First-principles data

With r2SCAN+rVV10, we obtain for a surface Al atom (bonded to 4 N; 2.6 Å below the surface's top heavy atom; one of 6 alike) of AlN(10-10) fully covered with Al-OH and N-H groups (one OH per top Al, one H per top N) (remark: the surface is metastable, as it has a lower form) a d_Al-N of 1.88 Å.